First-principles data

1. the product complex of the gas-phase ligand exchange MoF5 + BH3 → MoHF4 + BH2F, doublet: ωB97X-D3(BJ) B-F bond distance (bond that forms during the reaction) 1.50 angstrom, Mayer bond order of the new B–F bond made by the reaction 0.68